DFT results

Q: What does SevenNet-0 (machine-learned potential) give for zinc blende Si0.5Ge0.5(110) (F-43m) (H-capped slab of thickness 15.7 Å)?
A: The surface energy relative to the bulk and H2 molecules is 0.138 J/m².

Q: What does PBEsol give for the (111) surface plane of carbon (C) (Fd-3m) (H-capped slab of thickness 16.5 Å) (remark: doubtful: it includes the strain energy of another functional's geometry)?
A: The surface energy relative to the bulk and H2 molecules is -0.940 J/m².

Q: What does MACE-MPA-0 (machine-learned potential) give for the (001) surface of diamond-cubic Ge (Fd-3m) (8.5 Å film, hydrogen-capped)?
A: The surface energy relative to the bulk and H2 molecules is 0.555 J/m².

Task: estimate the PET-OMat-S (machine-learned potential) result for 2H-silicon carbide(10-10) (H-capped slab of thickness 10.7 Å).
Answer: surface energy relative to the bulk and H2 molecules -0.151 J/m²

Q: What does r2SCAN give for zinc blende Sn0.5Ge0.5(110) (H-capped slab of thickness 6.5 Å) (remark: doubtful: it includes the strain energy of another functional's geometry)?
A: The surface energy relative to the bulk and H2 molecules is 0.440 J/m².

Q: What does revPBE give for ordered Ge0.75Si0.25(11-20) (P3m1) (H-capped slab of thickness 10.0 Å) (remark: doubtful: it includes the strain energy of another functional's geometry)?
A: The surface energy relative to the bulk and H2 molecules is 0.186 J/m².

Q: What does PBEsol+D3(BJ) give for alpha-tin(110) (Fd-3m) (H-capped slab of thickness 9.4 Å) (remark: doubtful: it includes the strain energy of another functional's geometry)?
A: The surface energy relative to the bulk and H2 molecules is 0.593 J/m².

Task: estimate the LDA result for the (110) surface plane of silicon (Si) (C2/m) (H-capped slab of thickness 13.9 Å) (remark: doubtful: it includes the strain energy of another functional's geometry).
Answer: surface energy relative to the bulk and H2 molecules -0.107 J/m²

Q: What does PBEsol give for SnSi2(101) (I4_1/amd) (H-capped slab of thickness 4.0 Å)?
A: The surface energy relative to the bulk and H2 molecules is 0.222 J/m².

Q: What does PBE give for ordered Sn0.25Si0.25Ge0.5(100) (C2/m) (H-capped slab of thickness 20.5 Å)?
A: The surface energy relative to the bulk and H2 molecules is 0.281 J/m².

Q: What does LAK give for the (100) surface of SnSi2Ge3 (Pmn21) (8.1 Å film, hydrogen-capped) (remark: doubtful: it includes the strain energy of another functional's geometry)?
A: The surface energy relative to the bulk and H2 molecules is 0.130 J/m².

Q: What does PET-OMat-S (machine-learned potential) give for ordered Si0.5Ge0.25Sn0.25(11-20) (P3m1) (H-capped slab of thickness 4.1 Å)?
A: The surface energy relative to the bulk and H2 molecules is 0.151 J/m².